Calculated properties

1. WNbO4 (P-6m2), Sb_Nb, 1/4 substitution: PBE+D3(BJ) (remark: doubtful) substitution energy E_sub 6.3 eV
2. HfO2 (P4_2/nmc), (100) face, d_slab = 3.6 Å: PBE ionization potential 6.3 eV
3. GeGa2Te4 (R3m): vdW-DF-C09 (remark: doubtful) near-Fermi-level density of states (DOS, window half-width ≈ 0.2 eV) 0.273 states/eV per atom
4. Fe4O3F5 (Amm2), neutral O vacancy (site 3 of 3), 24-atom cell, from the pure elements: LDA (remark: doubtful: it includes the strain energy of another functional's geometry) defect formation energy 3.9 eV
5. In8Se4Te3S, sheet: HSE06 (remark: doubtful) ionization potential 6.1 eV
6. Pt (Fm-3m): rSCAN (remark: doubtful) near-Fermi-level density of states (DOS, window half-width ≈ 0.4 eV) 1.468 states/eV per atom
7. Ti2HfCN2 (Immm), (010) face, d_slab = 4.4 Å: PBEsol calculated band gap 0.0 eV
8. rutile GeO2 (P42/mnm), (110) surface, 12.5 Å film: PBEsol average distance from each atom to its closest neighbor 1.849 angstrom, vertical distance between the film's topmost and bottommost nuclei 12.01 angstrom, shortest interatomic distance d_min 1.800 angstrom